Calculated properties

Within HSE06 on r2SCAN geometries, an In atom (neighbours O at 2.10, 2.15, 2.15, 2.15, 2.21 and 2.52 Å; nearest metal Zn at 2.92 Å; 3.08 Å from the defect) at interstitial H (charge 0; as H on metal; nearest metals Zn at 1.8 Å, Zn at 2.1 Å, In at 2.6 Å, Zn at 2.8 Å and In at 3.1 Å) in InGaZnO$_4$ (amorphous, quench rate = 3 K/ps) (remark: a learned potential made the glass; the structure isn't a minimum in HSE06; this method's Ga and In couplings were 30 to 70% too small in two measured radicals; the isotropic part lacks core polarization; this form is never the stable one in HSE06) is found to have a ¹¹⁵In isotropic hyperfine coupling constant of -20.3 MHz, a smallest-magnitude principal value of the ¹¹⁵In hyperfine tensor of -19.9 MHz, a principal hyperfine parameter A$_{ii}$ of ¹¹⁵In (second largest in magnitude) of -20.1 MHz and an A$_{max}$(¹¹⁵In) (hyperfine principal value of largest magnitude) of -20.9 MHz.